Calculations on monoclinic IrRuPt₈Ni₂Si₈ (Pm, No. 6) with r2SCAN+rVV10 (remark: doubtful: it includes the strain energy of another functional's geometry) yield a mixing energy relative to RuPt₄NiSi₄ and IrPt₄NiSi₄ in the Amm2 structure of -1.145 meV atom⁻¹.